Calculated properties

rhombohedral Au1 Cs1 F6 (space group R-3), -3% equibiaxial strain in (10-10) by SevenNet-l3i5 (machine-learned potential) -> mean atomic volume 18.7 Å³ per atom
Sn3Si2Ge (space group Imm2), -1% biaxial strain in the (001) plane by GFN1-xTB (tight binding) -> mean atomic volume 27.3 Å³ per atom
trigonal Hf1 Pt4 Se9 Te1 (space group P3m1), +1.6% equibiaxial strain in (0001) by r2SCAN+D3(BJ) -> cell length a 3.805 Å, unit-cell edge length c 26.82 Å, crystal density 8.870 g cm⁻³, average nearest-neighbour interatomic distance 2.570 Å, shortest bond length from Te to its first coordination sphere 2.871 Å, longest center-to-vertex distance in the Te coordination polyhedron 2.871 Å
tetragonal Cu4 Hg1 (space group I4/m), +1% [110] uniaxial strain by r2SCAN -> density of states N(E) averaged over approximately EF ± 0.2 eV 0.273 states/eV per atom, strain energy 0.272 meV per atom, longitudinal stress in uniaxial tension (+) or compression (−) 0.736 GPa